- diamond cubic Si [Fd-3m, cubic], Al–Au defect pair (AlSi–AuSi), charge -1, spin 1/2, about Cs symmetry, nucleus: Si with 3 Si at 2.32 to 2.37 Å and 1 Au at 2.40 Å, with the most spin, mean of 2 alike: r2SCAN on HSE06 geometries (remark: the isotropic part lacks core polarization) ²⁹Si isotropic hf coupling (Axx + Ayy + Azz)/3 -90.2 MHz, A_dip(²⁹Si) (A∥ = A_iso + 2A_dip) -21.3 MHz